When gaseous ReCl(CO)5 is calculated with PBE0-D3(BJ), the central-atom-to-ligand Re-Cl distance is 2.458 Å, the shortest Re–C bond distance between the central atom and a ligand is 1.928 Å, the longest center-to-ligand Re-C distance is 2.003 Å, the intrinsic atomic orbital (IAO) charge of the central Re atom is 0.47 e and the QTAIM atomic charge q(Re) at the central atom is 1.41 e.